crystal & symmetry & method & remark & energy of mixing from WV3Se8 and WMo3Se8 in the Cm structure [meV/atom] \\
\hline
WVMo2Se8 & Cm & MACE-MPA-0 (machine-learned potential) & doubtful: it includes the strain energy of another functional's geometry & 11.05 \\